{"compound": "cubic scandia", "system": "Cl_O, μ_i = μ_i(pure element) for every species", "method": "r2SCAN with HSE06 band edges", "remark": "not converged with the cell's size; not checked against measurements", "midgap formation energy [eV]": 3.33, "equilibrium charge state for a mid-gap Fermi level [e]": 1}
{"compound": "polar orthorhombic (Pca21) Hf0.5Zr0.5O2 with S on 6.25% of the anion sites", "system": "unstressed, one Hf16Zr16O60S4 special quasi-random structure, single-domain, long axis labelled 1, positive 3 along the polarization relative to the fluorite parent phase", "method": "r2SCAN+rVV10", "remark": "not checked against measurements", "C11 [GPa]": 386, "C22 [GPa]": 359, "C33 [GPa]": 315, "C23 [GPa]": 126, "C13 [GPa]": 114, "C12 [GPa]": 161}
{"compound": "gaseous MoF5(OH)", "system": "name: pentafluoro(hydroxo)molybdenum", "method": "ωB97X-D3(BJ)", "largest F–Mo–O bond angle [degrees]": 170}
{"compound": "trimolybdenum silicide", "space_group": "Pm-3n", "system": "substitutional H (H_Si) in the off-centre configuration", "method": "LAK + defect scattering theory", "remark": "not checked against measurements", "specific residual resistivity (dilute limit) [μΩ cm per at.%]": 5.14}
{"compound": "initially clean m-ZrO2(-111) with an adsorbed HF density of 1.5 × 10¹⁴ cm⁻²", "system": "in-plane supercell area: 1.33 nm2", "method": "r2SCAN+rVV10", "remark": "from a provisional projection", "mean F-Zr ICOHP for added F bonded to 1 Zr [eV]": -4.55, "avg. F-Zr bond order from ICOBI, added F on 1 Zr": 0.53}
{"compound": "gas-phase reaction SiCl3OCH(CH2N(CH3)2)(CH3) → CH3N(CH3)CH2CHCH2 + SiCl3OH", "method": "transition-state theory on ωB97M(2)//PBE0-D3(BJ) with Lindemann falloff", "remark": "the same calculation in ωB97M-V missed its lab check on main-group rates", "log10 of the rate constant in s⁻¹ at 300 °C in 100 Pa of N2": -7.9}
{"compound": "monoclinic HfO2", "space_group": "P21/c", "system": "Ta on Hf's site next to interstitial N, charge 0, at a 3-fold site of O, C1 symmetry, local vibrational mode: the only one, mainly a stretch of O-N", "method": "HSE06 at r2SCAN's lattice", "remark": "its lab check passed, but had no case like this", "harmonic vibrational wavenumber [cm^-1]": 981}
{"compound": "the gas-phase dissociation FeOBr2 → FeOBr + Br", "method": "ωB97M-V//ωB97X-D3(BJ)", "remark": "not checked against measurements; the double hybrid and the other functionals disagree", "bond dissociation energy at 0 K [eV]": 1.53}
{"compound": "transition state of the gas-phase reaction Zr(N(CH3)2)4 + cyclo[OSiH2OSiH2] → Zr(OSiH2OSiH2N(CH3)2)(N(CH3)2)3", "system": "singlet path, step 2 of 2; second reactant: a molecular model of a siloxane ring of two Si; surface modeled: silica", "method": "ωB97X-D3(BJ)", "Si-N bond distance (bond that forms during the reaction) [Å]": 1.88, "Si-N Mayer bond order (bond formed by the reaction)": 0.75}
{"compound": "*SiIN(C(CH3)(NCH3))(CH3) dissociation to *Me-amd + *SiI on the Si termination of IrSi(011) (unit cell with b < a < c)", "system": "Me-amd: N,N'-dimethylacetamidinate", "method": "RPBE//rev-vdW-DF2", "remark": "not checked against measurements; an adsorbate has partly split", "ΔE_rxn (species adsorbed separately) [eV]": 0.30}
{"compound": "porous low-k organosilicate glass (SiCOH) with two methyl groups per three Si atoms (simulated as Si27C18O45H54)", "system": "one triplet O2 molecule, min.-energy site, 1 cell, d(center–nearest atom) = 2.89 Å in pristine glass, min. contact d(O···H) = 2.77 Å", "method": "r2SCAN on r2SCAN+rVV10 geometries", "remark": "not checked against measurements; the glass is a bond-switching model; the search can miss sites where the gas takes an electron or reacts", "solution energy (relative to the free gas, negative if bound) [eV]": -0.07}
{"compound": "amorphous Al2O3 surface at a coverage of 7.2 F atoms per nm²", "system": "F atom (bonded to Al of the surface) of intact adsorbed ClF3, adsorbed at a surface density of 0.90 × 10¹⁴ per cm²", "method": "PBEsol ΔSCF on r2SCAN+rVV10 geometries", "remark": "not checked against measurements; one small patch, and a learned potential made the glass; the surface is metastable, as it has a lower form; partly dissociated, with a bond stretched by over 18%; a bond of the surface opens", "F 1s XPS chemical shift with respect to the F atom of gas-phase ClF3 that is bound to Cl and lies 1.71 Å from its non-hydrogen neighbour [eV]": -0.49}
{"compound": "gas-phase reaction ZnMe(vinyl) → ZnHMe + C2H2", "method": "transition-state theory on PBE0-D3(BJ)", "remark": "not checked against measurements", "log10 of the first-order rate coefficient at the high-pressure limit, in s⁻¹, at 200 °C": -13.4, "log10 of the first-order rate coefficient at the high-pressure limit, in s⁻¹, at 300 °C": -8.7, "log10 of the first-order rate coefficient at the high-pressure limit, in s⁻¹, at 400 °C": -5.4}
{"compound": "Ti(N(CH3)2)3Cp adsorbed on Si/Ti-terminated C54-TiSi2(131) (axes a < b < c)", "method": "r2SCAN+rVV10//rev-vdW-DF2", "remark": "the same calculation in rev-vdW-DF2 missed its lab check; some starts fell apart, so it may be short-lived", "formation energy relative to gas-phase Ti(N(CH3)2)3Cp [eV]": -2.11, "formation energy referenced to solid Ti and gas-phase CH4, NH3 and H2 [eV]": 8.56}
{"compound": "B2 La5 N6", "space_group": "C2/m", "system": "structure optimized with r2SCAN, axes chosen so that a > c > b", "method": "r2SCAN + Boltzmann transport with a constant mean free path", "remark": "this method missed its lab check; so anisotropic that a polycrystal's value can lie far from the mean", "ordinary Hall coefficient R_0 in the weak-field limit at 295 K, averaged over directions (negative for electron-like carriers) [×10⁻¹⁰ m³/C]": -23.0}
{"compound": "reaction SiH2I2* → SiHI2* + H* on Si-terminated CoSi2(111) precovered with 4.0 (Cp) per nm²", "system": "periodic surface cell of 1.49 square nanometres", "method": "harmonic transition-state theory on optB88-vdW//rev-vdW-DF2", "remark": "the same calculation in rev-vdW-DF2 missed its lab check on clean surfaces' barriers; the layer rearranges into a higher form than its reference, and a lower one may exist", "log10 of the site-normalized backward rate constant in s⁻¹ at unit coverages, 300 °C": 10.0}
{"compound": "α-quartz silica", "space_group": "P3221", "system": "P_Si, global-minimum configuration found for each charge state", "method": "HSE06", "remark": "not checked against measurements", "change in defect formation energy at -1.5% volumetric strain under hydrostatic deformation, charge state -1, Fermi level at the VBM [meV]": 23, "change in defect formation energy at +1.5% volumetric strain under hydrostatic deformation, charge state -1, Fermi level at the VBM [meV]": -27, "strain-induced shift in formation energy under -2% in-plane biaxial strain on (001), q = -1, E_F = E_VBM [meV]": 138, "strain-induced shift in formation energy under +2% in-plane biaxial strain on (001), q = -1, E_F = E_VBM [meV]": -194, "change in defect formation energy at -1% strain under uniaxial stress along [100] for charge state -1, most favorable orientation, Fermi level at the VBM [meV]": 27, "change in defect formation energy at +1% strain under uniaxial stress along [100] for charge state -1, most favorable orientation, Fermi level at the VBM [meV]": -72}
{"compound": "beta-silicon nitride", "space_group": "P63/m", "system": "(H_i + O_i) complex, net spin moment: 1 μB for charge 0, 0 μB for charge -1, metastable defect configuration for charge -1", "method": "HSE06", "remark": "one charge is never the lowest (negative U); from an extrapolated curve; such values missed their lab check", "relaxation energy in charge state 0, from the equilibrium geometry of charge state -1 [eV]": 1.20, "Huang–Rhys factor in charge state 0, starting from the geometry of charge state -1": 26}
{"compound": "gas-phase dissociation ZnEt(NH2) → ZnEt + NH2", "method": "r2SCAN-D4//ωB97X-D3(BJ)", "remark": "not checked against measurements", "bond dissociation energy at 0 K [eV]": 3.38}
{"compound": "gas-phase reaction Ti(N(CH3)2)4 → Ti(N(CH3)2)3 + N(CH3)2", "method": "a collision-limit estimate on r2SCAN-D4//PBE0-D3(BJ) with Lindemann falloff", "remark": "not checked against measurements", "log10 of an upper bound on the rate constant in s⁻¹ at 300 °C, in 100 Pa of N2": -9.7}
{"compound": "cobalt monosilicide", "space_group": "P213", "system": "unsupported nanowire of diameter 0.65 nm with its axis along [100], made, longitudinal transport at 300 K, one 14-atom Co7Si7 unit per period", "method": "r2SCAN", "remark": "not checked against measurements; partly reconstructed from the ideal cut; magnetic here, unlike the bulk, perhaps spuriously; very sensitive to the Fermi level", "G_ball [G₀]": 1.55, "ballistic electrical conductance divided by cross-section area [×10¹⁵ S/m²]": 0.358, "ballistic conductance per area normalized to the bulk value": 5.44, "conductivity normalised by its bulk value at the same constant τ": 9.90, "ratio of majority-spin to total ballistic conductance [%]": 35}
{"compound": "gaseous MoH(CO)", "system": "name: carbonylhydridomolybdenum", "method": "PBE0-D3(BJ)//ωB97X-D3(BJ)", "remark": "not checked against measurements; a ground state's spin is unsure", "electron affinity (adiabatic) [eV]": 1.08, "vertical detachment energy of the anion [eV]": 1.40}
{"compound": "ordered Sc0.125Al0.875N", "space_group": "Cm", "system": "Sb_Sc, ordered alloy", "method": "r2SCAN", "Q_Bader(Sb), q = +2 [e]": 2.43, "Q_Bader(Sb), q = +1 [e]": 1.89, "Q_Bader(Sb), q = 0 [e]": 1.50, "Q_Bader(Sb), q = -1 [e]": 0.96}
{"compound": "gas-phase dissociation InH2(NMe3)⁻ → InH(NMe3) + H⁻", "method": "ωB97M-V//ωB97X-D3(BJ)", "remark": "not checked against measurements", "E_diss at 0 K [eV]": 1.83}